At the r2SCAN+U and HSE06 level, Ca₂MnZrO₆ (P2₁/c) shows a strongest IR peak position of 534 cm^-1, an infrared intensity IIR of the strongest IR-active phonon of 1622 km/mol, a ΣI_IR of 13815 km/mol and a highest polar longitudinal optical phonon frequency of 769 cm^-1. According to r²SCAN, YRuSi (Pnma) has a resistivity ρa at T = 300 K of 150 micro-ohm cm, a 300 K resistivity in the b direction of 45 micro-ohm cm and an electrical resistivity along the c axis at 300 K of 75 micro-ohm cm. According to r²SCAN, sodium hydrogen selenate (P2₁/c) has a Na root mean square displacement (1D RMSD) at 298 K of 0.135 Å, a H root mean square displacement (1D RMSD) at 298 K of 0.177 Å, a Se root mean square displacement (1D RMSD) at 298 K of 0.110 Å and an O root mean square displacement (1D RMSD) at 298 K of 0.141 Å. At the r2SCAN+U level, Lu2NiMnO6 (P21/c) (at 600 K) shows a lattice thermal conductivity along the a axis within a single 100 nm grain of 2.5 W m-1 K-1, a grain-interior phonon thermal conductivity parallel to b at 100 nm grain size of 2.6 W m-1 K-1 and an intragrain lattice thermal conductivity along c for a grain size of 100 nm of 2.4 W m-1 K-1.